At the SevenNet-l3i5 (machine-learned potential) level, Ca₂TeF₂ (P3̄m1) shows a compression modulus of 47 GPa.
At the SevenNet-0 (machine-learned potential) level, CsNa2Sb (R3m) shows a ΔE_f of -0.42 eV atom⁻¹.
At the SCAN level, TaW₂N₃ (R32) shows a volume of 10.2 Å³ per atom.
At the PET-OMat-S (machine-learned potential) level, IrRh5Al8 (P2/m) (-1.5% biaxial strain in the (001) plane) shows a volume of 14.7 Å³ per atom.